Ag2GaGeTe4 in I-4, neutral Ge-on-Ag antisite (site 1 of 2), 32-atom cell, from the pure elements / PBEsol / defect formation energy: 1.15 eV
V2AlC MAX phase in P63/mmc / HSE06 / average DOS within approximately ±0.4 eV of the Fermi level: 0.409 states/eV per atom
Ta4Mo, slab cut parallel to the (001) plane, about 8 Å thick ({100} on the underlying cubic axes), with V for the outermost Ta / LDA (VWN) / calculated E_g: 0.00 eV
Ta5Nb4Pd(110) surface in P4/mmm, tetragonal, 9.3 Å film / HSE06 / calculated E_g: 0.00 eV
Zn3In in Cmcm, orthorhombic / r2SCAN / average DOS within approximately ±0.2 eV of the Fermi level: 0.270 states/eV per atom
LaAgOSe in P4/nmm, tetragonal / r²SCAN+D3(BJ)-ATM / electron band mass: 0.30 m_0
BeZn3Se4(11-20) surface in R3m, rhombohedral, 7.8 Å film / PBEsol / CBM depth below vacuum: 3.56 eV
TiIrPdCu(110) surface in F-43m, cubic, 10.7 Å film / PBEsol / vacuum work function: 4.73 eV
ordered Hf0.4Zr0.6Se0.8Te1.2 in Cm, monoclinic, 2D sheet, 1 layer / rVV10 / vacuum work function: 5.00 eV
BaPdZnSb2 in P4/nmm, (110) surface, 4.8 Å film / PBEsol / calculated E_g: 0.00 eV
Ag2HgSiS3Se in Cm, (010) surface, 3.9 Å film / r2SCAN / VBM depth below vacuum: 5.82 eV
HfSnPt2Se8 in P-1, triclinic / mTASK / average DOS within approximately ±0.4 eV of the Fermi level: 0.139 states/eV per atom
MnCo2CSn in P4/mmm, tetragonal, Ni_Co defect, 1 in 12 / PBEsol (remark: doubtful) / energy of substitution: 0.05 eV
Ni3P, (001) film, about 10 Å thick, with Cu for the outermost Ni / HISS / vacuum work function: 3.63 eV
TaNi8 in I4/mmm, tetragonal, Au_Ni defect (next to 11 Ni and 1 Ta), 1 in 24 / PBEsol / average DOS within approximately ±0.4 eV of the Fermi level: 1.291 states/eV per atom / spin polarisation of the electronic states near the Fermi level: -3.59 % / total spin moment per cell: 0.728 μB / highest spin magnetic moment among all atomic sites: 0.055 μB
W2MoSiC4(11-20) surface in P3m1, trigonal, 6.2 Å film / HSE06 (remark: doubtful: the cells may differ in a second way, such as a distortion that only some of them made, so their differences needn't come from the stated change) / calculated E_g: 0.00 eV
Ba5Ca in P-62m, hexagonal / BEEF-vdW / formation energy per atom: 0.02 eV atom⁻¹
MgCdHg3S5 in R3m / PET-OMAD-S (machine-learned potential) / bulk modulus: 58 GPa
PdF3 in P321, (10-10) surface, 10.9 Å film / r2SCAN / surface formation energy: 0.38 J/m2
Ru5Ni3 in P3m1, trigonal / PBEsol / average DOS within approximately ±0.4 eV of the Fermi level: 1.220 states/eV per atom
Sr4BiTe3 in Pm-3m, cubic, neutral Te_Sr defect (next to 2 Bi and 4 Te), 32-atom cell, from the pure elements / PBEsol / defect formation energy: 3.26 eV
Ba2UMnS4O2 in I4/mmm, tetragonal / SOGGA / formation energy per atom: -1.97 eV atom⁻¹
RbLiMoO4 in Cc, Cd substituting for Li, 1 in 4 / DD-PBE0 / calculated widest band gap in the vicinity of the Fermi level: 4.685 eV / calculated HOMO-LUMO energy gap ΔE_HL: 2.599 eV / total spin moment per cell: 1 μB / highest spin magnetic moment among all atomic sites: 0.170 μB
Ta2NbWC4(110) surface in P4mm, tetragonal, 8.8 Å film / HSE06 / vacuum work function: 3.68 eV